Computed values

Within r2SCAN+rVV10//rev-vdW-DF2, MoOI₃ adsorbed on Mo(110) with an O precoverage of 8.0 nm⁻² (1.12 nm² cell) (remark: the same calculation in rev-vdW-DF2 missed its lab check on clean surfaces; the layer rearranges into a higher form than its reference, and a lower one may exist) is found to have an adsorption energy (negative if bound) of -5.08 eV.

Within HSE06 ΔSCF, an In atom (bonded to 6 O at 2.07 to 2.38 Å; 4.7 Å into the amorphous In3GaZn2O8 from the interface) in a stack of a-HfO₂/a-In₃GaZn₂O₈ stack (remark: atoms' shifts narrowly missed their lab check; one small model of the interface) is found to have a core-level In 3d binding-energy shift (relative to the mean line inside the amorphous In3GaZn2O8) of 0.10 eV.

A fluorine interstitial defect next to a fluorine interstitial defect in α-quartz SiO₂ (charge -1, spin 1/2, about C1 symmetry, nucleus: Si with 4 O at 1.60 to 1.66 Å, 1.66 Å from the atom with the most spin) was studied in HSE (remark: this charge is never the stable one; HSE06, which gave the structure, may spread the hole too far; the isotropic part lacks core polarization), where its principal ²⁹Si hyperfine value (smallest in size) equals 17.7 MHz, its principal ²⁹Si hyperfine value (middle in size) equals 21.3 MHz and its principal ²⁹Si hyperfine value (largest in size) equals 21.6 MHz.

Within PBEsol on HSE06 geometries, a nitrogen interstitial defect in 3C-SiC (3C polytype, charge +2, spin 1/2, about C2v symmetry, nucleus: Si with 3 C at 1.83 to 1.86 Å and 1 N at 1.85 Å, 1.85 Å from the atom with the most spin, mean of 2 alike) (remark: the isotropic part lacks core polarization) is found to have an isotropic ²⁹Si hyperfine coupling a of 5.65 MHz and an axial ²⁹Si hyperfine coupling b (A∥ = a + 2b) of -0.39 MHz.